First-principles data

Task: estimate the PBEsol result for LaMg in No. 63.
Answer: formation enthalpy 0.08 eV/atom
Experimentally, LaMg (Pm-3m) has a formation enthalpy of -4.3 kcal/mol (298 K).

Q: What does PBEsol give for ZrMoNbN3 in No. 156?
A: The formation enthalpy is -1.11 eV/atom.

Q: What does PBEsol give for ZnZrNi2 in No. 123?
A: The formation enthalpy is -0.32 eV/atom.

Q: What does r2SCAN give for Pb3Sn3Se2Te4 in No. 12?
A: The formation enthalpy is -0.42 eV/atom.

Q: What does MACE-MPA-0 (machine-learned potential) give for Mg3ZnNi2In3 in No. 189?
A: The formation enthalpy is -0.08 eV/atom.

Q: What does r2SCAN+rVV10+SOC give for HgAs2 in Fmmm?
A: The formation enthalpy is 0.33 eV/atom.

Task: estimate the MS-B86bl result for WMoSi2 in No. 99.
Answer: formation enthalpy -0.30 eV/atom

Task: estimate the BEEF-vdW result for HfZrSe2Te2 in No. 187.
Answer: formation enthalpy -0.92 eV/atom

Task: estimate the LDA result for Ni2Cu2InSn in I4mm (remark: doubtful: it includes the strain energy of another functional's geometry).
Answer: formation enthalpy -0.09 eV/atom

Task: estimate the RPA@r2SCAN result for MoMnAl in No. 107.
Answer: formation enthalpy -0.20 eV/atom

Q: What does RPA@r2SCAN give for CsKH2 in R3m?
A: The formation enthalpy is -0.25 eV/atom.

Q: What does WC give for Pb3Sn2Se2Te3 in R3m?
A: The formation enthalpy is -0.44 eV/atom.

Q: What does PBEsol give for In2Al3As2Sb3 in No. 160?
A: The formation enthalpy is -0.15 eV/atom.

Task: estimate the r2SCAN result for W3TiN4 in No. 6.
Answer: formation enthalpy -0.54 eV/atom

Task: estimate the PBEsol result for CsKWO2F4 in No. 8.
Answer: formation enthalpy -2.56 eV/atom

Task: estimate the PBEsol result for ScPdCuNi3 in No. 160.
Answer: formation enthalpy -0.38 eV/atom

Task: estimate the PET-MAD-S 1.6 (machine-learned potential) result for Hf2InB2 in No. 65 (remark: doubtful: it relaxed to a cell whose proportions differ from the given one's by over 8%).
Answer: formation enthalpy -0.68 eV/atom

Task: estimate the RPA@r2SCAN result for TaSi4C5 in No. 156.
Answer: formation enthalpy -0.15 eV/atom

Q: What does optB88-vdW give for Hf3IrAl3Si2 in P-62m?
A: The formation enthalpy is -0.68 eV/atom.

Task: estimate the vdW-DF2 result for Sc4In3N7 in No. 166 (remark: doubtful: it includes the strain energy of another functional's geometry).
Answer: formation enthalpy -0.91 eV/atom

Task: estimate the r2SCAN result for MgZn4STe4 in No. 82.
Answer: formation enthalpy -0.71 eV/atom

Q: What does AM05 give for Y2GaCu3O6 in No. 12 (remark: doubtful: it includes the strain energy of another functional's geometry)?
A: The formation enthalpy is -1.98 eV/atom.

Task: estimate the r2SCAN result for indium tantalate in No. 12.
Answer: formation enthalpy -2.58 eV/atom

Q: What does r2SCAN give for Mg3Zn2Ag3 in No. 189?
A: The formation enthalpy is -0.08 eV/atom.

Task: estimate the r2SCAN+rVV10 result for ZrIrRhNi in Pmmm.
Answer: formation enthalpy -0.66 eV/atom

Task: estimate the LDA result for Hg5SSe4 in No. 119 (remark: doubtful: it includes the strain energy of another functional's geometry).
Answer: formation enthalpy -0.17 eV/atom

Q: What does optB88-vdW give for Au2WS4 in I-42m?
A: The formation enthalpy is -0.32 eV/atom.

Q: What does MACE-MPA-0 (machine-learned potential) give for BaPtCdSn2 in No. 44?
A: The formation enthalpy is -0.60 eV/atom.

Q: What does HSE06 give for ruthenium(III) oxide in No. 167 (remark: doubtful: it includes the strain energy of another functional's geometry)?
A: The formation enthalpy is -0.89 eV/atom.

Task: estimate the LDA result for YSi2NbO8 in No. 119.
Answer: formation enthalpy -3.29 eV/atom

Q: What does r2SCAN give for Ca2TiPbO6 in No. 225?
A: The formation enthalpy is -2.50 eV/atom.

Q: What does HSE06 give for In4GeSb2S in No. 121?
A: The formation enthalpy is -0.23 eV/atom.